compound	symmetry	method	result
Ca(HF)(AsF$_{6}$)$_{2}$	P2$_{1}$/c	r2SCAN	shortest H–F distance 0.94 angstrom; shortest As–F distance 1.69 angstrom; shortest Ca–F distance 2.32 angstrom
TbRuAsO	P4/nmm	r2SCAN	shortest Tb–O distance 2.27 angstrom; shortest Ru–As distance 2.41 angstrom